First-principles data

amorphous InGaZnO_x (In/Ga/Zn molar ratio 1/3/6), O atom (bonded to 1 Ga and 3 Zn; 3.22 Å from the defect) at an O vacancy (charge +2; the missing O was bonded to 1 Ga and 3 Zn; nearest metals Zn at 2.0 Å, Zn at 2.0 Å, Ga at 2.2 Å, Zn at 2.8 Å and Ga at 3.0 Å)
functional: r2SCAN meta-GGA
remark: such values missed their lab check; a learned potential made the glass; includes a lasting rearrangement of the glass
oxygen-17 quadrupolar coupling C_Q: 6.00 MHz
quadrupolar asymmetry parameter ηQ: 0.66